{"formula": "low-density amorphous structure of InGaZnO4 at 5.24 grams per cubic centimetre", "case": "O atom (neighbours Ga at 1.85 Å (which has 4 O), Zn at 1.95 Å (4 O), In at 2.01 Å (5 O)), defect-free, quenched sample 6", "xc": "LAK ΔSCF on r2SCAN geometries", "remark": "not checked against measurements; a learned potential made the glass", "ΔE_B(O 1s) with respect to the pristine-film O average [eV]": -0.51}